DFT results

At the r2SCAN meta-GGA level, Al3ScN4 (space group P63mc, hexagonal) shows a ΔH_f of -1.64 eV per atom.
According to r2SCAN meta-GGA, Mo3FeS4 (space group P-1, triclinic) has a ΔH_f of -0.71 eV per atom.
At the r2SCAN meta-GGA level, TiHf2GeO8 (space group I-42m, tetragonal) shows a calculated density of 8.14 g cm⁻³ and a cohesive energy of 6.77 eV per atom.
At the r2SCAN meta-GGA level, Cu5Zn3Al3 (space group P3m1) shows a magnetization M of 0.00 μB per atom.
At the r2SCAN meta-GGA level, HgBa2Te3 (space group Pnma, orthorhombic) shows a bulk modulus B of 30 GPa.
According to HSE06 with spin-orbit coupling where it matters, over all directions, HgSiF6 (space group Fm-3m) has an electron effective mass of 0.60 m0.
According to r2SCAN meta-GGA, AlSiCN (space group Pmn21) has a calculated density of 3.24 g cm⁻³, a ΔE vs. competing phases of 54 meV/atom and a cohesive energy of 6.08 eV per atom.
According to r2SCAN meta-GGA, the (221) surface of PaRu3B (space group Pm-3m) has a surface formation energy of 2.69 J/m2.